First-principles data

Q: What does r²SCAN give for AuBi2Pd4 [C2/m, #12]?
A: The average atomic basin volume of palladium from Bader analysis is 17.1 Å^3, the average atomic basin volume of gold from Bader analysis is 21.2 Å^3 and the average atomic basin volume of bismuth from Bader analysis is 21.3 Å^3.

Q: What does r²SCAN give for Ag2Cl6InLi [R3, #146]?
A: The average atomic basin volume of lithium from Bader analysis is 3.9 Å^3, the average atomic basin volume of silver from Bader analysis is 20.9 Å^3, the average atomic basin volume of indium from Bader analysis is 13.6 Å^3 and the average atomic basin volume of chlorine from Bader analysis is 28.0 Å^3.

Q: What does r²SCAN give for Nb6VGa [Pm-3]?
A: The average atomic basin volume of niobium from Bader analysis is 17.6 Å^3, the average atomic basin volume of vanadium from Bader analysis is 14.0 Å^3 and the average atomic basin volume of gallium from Bader analysis is 18.4 Å^3.

Task: estimate the r²SCAN result for CaPPt [I41md, #109].
Answer: average atomic basin volume of calcium from Bader analysis 12.9 Å^3, average atomic basin volume of platinum from Bader analysis 25.2 Å^3 and average atomic basin volume of phosphorus from Bader analysis 20.8 Å^3

Q: What does r²SCAN give for ZrPt6Cu5 [Cmmm]?
A: The average atomic basin volume of zirconium from Bader analysis is 11.3 Å^3, the average atomic basin volume of platinum from Bader analysis is 17.7 Å^3 and the average atomic basin volume of copper from Bader analysis is 10.6 Å^3.

Task: estimate the r²SCAN result for B2CsHO9P2 [P21/c, #14].
Answer: average atomic basin volume of cesium from Bader analysis 36.2 Å^3, average atomic basin volume of hydrogen from Bader analysis 1.1 Å^3, average atomic basin volume of boron from Bader analysis 1.1 Å^3, average atomic basin volume of phosphorus from Bader analysis 2.7 Å^3 and average atomic basin volume of oxygen from Bader analysis 15.6 Å^3

Task: estimate the r2SCAN+U result for FrGdO8W2 [C2/c, #15].
Answer: average atomic basin volume of francium from Bader analysis 31.0 Å^3, average atomic basin volume of gadolinium from Bader analysis 14.7 Å^3, average atomic basin volume of tungsten from Bader analysis 9.1 Å^3 and average atomic basin volume of oxygen from Bader analysis 13.3 Å^3

Q: What does r²SCAN give for TaMoIr2 [P4/mmm]?
A: The average atomic basin volume of tantalum from Bader analysis is 12.2 Å^3, the average atomic basin volume of molybdenum from Bader analysis is 13.3 Å^3 and the average atomic basin volume of iridium from Bader analysis is 17.8 Å^3.

Task: estimate the r2SCAN+rVV10 result for Pu3Te8Tl3U [R-3m, #166].
Answer: average atomic basin volume of thallium from Bader analysis 32.8 Å^3, average atomic basin volume of uranium from Bader analysis 23.2 Å^3, average atomic basin volume of plutonium from Bader analysis 23.4 Å^3 and average atomic basin volume of tellurium from Bader analysis 45.0 Å^3

Task: estimate the r²SCAN result for Al8Fe4Y [I4/mmm, #139].
Answer: average atomic basin volume of yttrium from Bader analysis 14.9 Å^3, average atomic basin volume of iron from Bader analysis 20.2 Å^3 and average atomic basin volume of aluminum from Bader analysis 11.8 Å^3

Q: What does r²SCAN give for Fe6Ga6Yb [Immm, #71]?
A: The average atomic basin volume of ytterbium from Bader analysis is 14.4 Å^3, the average atomic basin volume of iron from Bader analysis is 12.7 Å^3 and the average atomic basin volume of gallium from Bader analysis is 15.4 Å^3.

Q: What does r²SCAN give for AlCuFeSe4 [P4122, #91]?
A: The average atomic basin volume of copper from Bader analysis is 14.9 Å^3, the average atomic basin volume of iron from Bader analysis is 10.6 Å^3, the average atomic basin volume of aluminum from Bader analysis is 5.4 Å^3 and the average atomic basin volume of selenium from Bader analysis is 26.8 Å^3.

Q: What does r2SCAN+rVV10 give for Bi5Ca8Te [I-4, #82]?
A: The average atomic basin volume of calcium from Bader analysis is 15.7 Å^3, the average atomic basin volume of bismuth from Bader analysis is 52.6 Å^3 and the average atomic basin volume of tellurium from Bader analysis is 49.1 Å^3.

Q: What does r²SCAN give for BCoMo [Pnma, #62]?
A: The average atomic basin volume of molybdenum from Bader analysis is 12.1 Å^3, the average atomic basin volume of cobalt from Bader analysis is 9.7 Å^3 and the average atomic basin volume of boron from Bader analysis is 8.3 Å^3.

Q: What does r²SCAN give for Nb2NiS4 [C2/m, #12]?
A: The average atomic basin volume of nickel from Bader analysis is 10.4 Å^3, the average atomic basin volume of niobium from Bader analysis is 12.8 Å^3 and the average atomic basin volume of sulfur from Bader analysis is 20.5 Å^3.

Task: estimate the r²SCAN result for GaTaZn [Amm2, #38].
Answer: average atomic basin volume of tantalum from Bader analysis 17.0 Å^3, average atomic basin volume of zinc from Bader analysis 13.0 Å^3 and average atomic basin volume of gallium from Bader analysis 14.4 Å^3

Q: What does r²SCAN give for Au6La2Sn [P-3m1, #164]?
A: The average atomic basin volume of lanthanum from Bader analysis is 21.4 Å^3, the average atomic basin volume of gold from Bader analysis is 23.5 Å^3 and the average atomic basin volume of tin from Bader analysis is 20.1 Å^3.

Task: estimate the r²SCAN result for ScFeAl4 [Pmma].
Answer: average atomic basin volume of scandium from Bader analysis 12.4 Å^3, average atomic basin volume of iron from Bader analysis 31.5 Å^3 and average atomic basin volume of aluminum from Bader analysis 13.2 Å^3

Task: estimate the r2SCAN+rVV10 result for C3H8BrNPd [P21/c].
Answer: average atomic basin volume of nitrogen from Bader analysis 15.3 Å^3, average atomic basin volume of hydrogen from Bader analysis 5.3 Å^3, average atomic basin volume of palladium from Bader analysis 21.0 Å^3, average atomic basin volume of carbon from Bader analysis 10.9 Å^3 and average atomic basin volume of bromine from Bader analysis 37.4 Å^3

Task: estimate the r²SCAN result for IrNi3 [Pmm2, #25].
Answer: average atomic basin volume of nickel from Bader analysis 10.4 Å^3 and average atomic basin volume of iridium from Bader analysis 15.6 Å^3

Q: What does r²SCAN give for Ge4La2Pt3Rh [P-4m2, #115]?
A: The average atomic basin volume of lanthanum from Bader analysis is 20.8 Å^3, the average atomic basin volume of rhodium from Bader analysis is 19.4 Å^3, the average atomic basin volume of platinum from Bader analysis is 22.9 Å^3 and the average atomic basin volume of germanium from Bader analysis is 15.6 Å^3.

Task: estimate the r²SCAN result for LaFeGa3 [Pm-3m].
Answer: average atomic basin volume of lanthanum from Bader analysis 23.6 Å^3, average atomic basin volume of iron from Bader analysis 14.0 Å^3 and average atomic basin volume of gallium from Bader analysis 20.3 Å^3

Q: What does r²SCAN give for AsZnZr2 [Amm2, #38]?
A: The average atomic basin volume of zirconium from Bader analysis is 16.2 Å^3, the average atomic basin volume of zinc from Bader analysis is 18.5 Å^3 and the average atomic basin volume of arsenic from Bader analysis is 23.4 Å^3.

Q: What does r²SCAN give for AlMo3V2 [C2/m, #12]?
A: The average atomic basin volume of vanadium from Bader analysis is 12.1 Å^3, the average atomic basin volume of molybdenum from Bader analysis is 17.4 Å^3 and the average atomic basin volume of aluminum from Bader analysis is 11.8 Å^3.